First-principles data

| formula | case | method | remark | Bader charge of Cu (ground state) [e] | Bader charge of Cu (with the core hole, counting its charge) [e] |
|---|---|---|---|---|---|
| bare Cu(111) | surface Cu atom (bonded to 9 Cu, and to N of the adsorbate; 0.2 Å above the adsorbate-free surface's top heavy atom; one of 4 alike) beside the adsorbed product of the step Ti(NMe2)3* → Ti(NMe2)2* + NMe2* (earlier: Ti(NMe2)4 dissociates at its bond to NMe2), coverage 1.14 per nm² | r2SCAN on r2SCAN+rVV10 geometries | the product may have lower forms | 0.18 | 0.68 |
| pristine Cu2O (111) facet | surface Cu atom (bonded to O, and to Cl of the adsorbate; 0.7 Å below the adsorbate-free surface's top heavy atom; Cu-O 1.88 Å, Cu-adsorbate Cl 2.23 Å) beside reacted Si(nPr)Cl3 (split into C3H7Cl2Si (on Cu and O) and Cl (on Cu)), surface concentration Γ = 0.81 nm⁻² | r2SCAN on r2SCAN+rVV10 geometries | another termination may be more stable; the surface is metastable, as it has a lower form; includes a rearrangement of the slab; other products may be lower | 0.50 | 1.05 |